First-principles data

At the PBEsol level, SnAlMn [P4/nmm] shows a density of states within about 0.2 eV of the Fermi energy of 0.616 states/eV per atom and a max. atomic spin moment ms of 1.911 μB.